Calculated properties

formula  system  theory  remark  result
amorphous InGaZnO4 with 6.9 OH per nm²  Si atom (in C3H9Si; bonded to 3 C, and to O of the surface) of reacted SiMe3Cl (split into C3H9Si (on O) and Cl (on In)), coverage 0.86 per nm²  r2SCAN+rVV10  one small patch, and a learned potential made the glass; the surface is metastable, as it has a lower form; other products may be lower  shortest bond length Si-C 1.85 Å; longest bond length Si-C 1.86 Å; bond length Si-O (to the surface) 1.70 Å; height above the adsorbate-free surface's top heavy atom 1.7 Å
clean Co(0001)  Si atom (bonded to 3 C and Cl) of intact adsorbed SiMe3Cl, at a coverage of 1.19/nm²  r2SCAN+rVV10  at best metastable, as a reacted form is lower  shortest bond length Si-C 1.85 Å; longest bond length Si-C 1.86 Å; bond length Si-Cl 2.13 Å; height above the adsorbate-free surface's top heavy atom 3.9 Å
a-Al₂O₃ functionalized with OH at 7.2 groups/nm²  Si atom (in a molecule with no bond to the surface; bonded to 3 C and Cl) of intact adsorbed SiMe3Cl, at a coverage of 0.90/nm²  r2SCAN+rVV10  one small patch, and a learned potential made the glass; the surface is metastable, as it has a lower form; at best metastable, as a reacted form is lower  shortest bond length Si-C 1.84 Å; longest bond length Si-C 1.86 Å; bond length Si-Cl 2.12 Å; height above the adsorbate-free surface's top heavy atom 0.9 Å
clean (010) face of orthorhombic NiSi (Pnma, shortest axis b)  Si atom (in C3H9Si; bonded to 3 C, and to Si of the surface) of reacted SiMe3Cl (split into C3H9Si (on Si) and Cl (on Si)), at a coverage of 0.89/nm²  r2SCAN+rVV10  the thin slab distorts; the surface is metastable, as it has a lower form; other products may be lower  shortest bond length Si-C 1.87 Å; longest bond length Si-C 1.88 Å; bond length Si-Si (to the surface) 2.37 Å; height above the adsorbate-free surface's top heavy atom 2.5 Å